Calculated properties

## O vacancy with added NH near the interface of SiO2 on Si0.5Ge0.5(001) strained to Si, distance from interface 1 into the Si0.5Ge0.5: 0.3 Å
TASK results
remark: one site in one model; shallow levels aren't counted
stable charge state across the Si0.5Ge0.5 band gap: 0.00 e

## Si dangling bond (backed by one Ge, one O and one Si) with added O near the interface of HfO2/SiO2 on Si0.5Ge0.5(001) strained to Si, 0.6 Å into the Si0.5Ge0.5 from interface 1, its upper (001) face against SiO2
HSE06 results
remark: one site in one model; shallow levels aren't counted; a lower structure may be missing; the passivant also bonds to other atoms
stable charge state across the Si0.5Ge0.5 band gap: -1 e